{"compound": "SmRhBi", "space_group": "#216", "method": "PBE", "remark": "4f moments left out", "net moment [μB/atom]": 0.00}
{"compound": "Sc4ZrAlSi4", "space_group": "Cmcm", "method": "PBE", "net moment [μB/atom]": 0.00}
{"compound": "SnTa3S6", "space_group": "#193", "method": "r2SCAN", "net moment [μB/atom]": 0.00}
{"compound": "PdHg", "space_group": "#221", "method": "r2SCAN", "net moment [μB/atom]": 0.00}
{"compound": "LiErS2", "space_group": "#166", "method": "rev-vdW-DF2", "remark": "4f moments left out", "net moment [μB/atom]": 0.00}
{"compound": "MnCoB4", "space_group": "#55", "method": "r2SCAN", "net moment [μB/atom]": 0.00}
{"compound": "Co5O6", "space_group": "#12", "method": "r2SCAN+U+rVV10", "remark": "the magnetic order is undecided", "net moment [μB/atom]": 0.64}
{"compound": "WS2", "space_group": "#28", "method": "PBE", "net moment [μB/atom]": 0.00}
{"compound": "Sr3MnTa2O9", "space_group": "P-3m1", "method": "r2SCAN+U+rVV10", "net moment [μB/atom]": 0.00}
{"compound": "ZnCN2", "space_group": "I-42d", "method": "r2SCAN", "net moment [μB/atom]": 0.00}
{"compound": "CsLuO2", "space_group": "P4/nmm", "method": "PBE", "net moment [μB/atom]": 0.00}
{"compound": "Y4MgPt4Sn", "space_group": "P4/mbm", "method": "r2SCAN", "net moment [μB/atom]": 0.00}
{"compound": "NaBaCrH6", "space_group": "F-43m", "method": "r2SCAN", "net moment [μB/atom]": 0.00}
{"compound": "Lu3NiAl3Ge2", "space_group": "#189", "method": "r2SCAN", "net moment [μB/atom]": 0.00}
{"compound": "SmZn2Ge2", "space_group": "#139", "method": "PBE", "remark": "4f moments left out", "net moment [μB/atom]": 0.00}
{"compound": "Ti2Cu4Sn3", "space_group": "P3m1", "method": "r2SCAN", "net moment [μB/atom]": 0.00}